Calculated properties

Within r2SCAN, with independent particles, hexagonal Co2Ge (P63/mmc) is found to have an extinction coefficient k of the film at 365 nm of 2.17 and a real part of the film's complex refractive index at 365 nm of 2.49. Within DFT (PBEsol), V₃Al₂O (P4₁32, cubic) is found to have a compression modulus of 194 GPa. Within r2SCAN meta-GGA, a (100) slab of CuGa₂AsTe₂ (I4̄m2, tetragonal) is found to have a specific surface energy of 0.52 J/m2. Within r2SCAN+U+rVV10, MnFe₂Cl₈ (C2/m, monoclinic) is found to have a computed bandgap of 0.79 eV.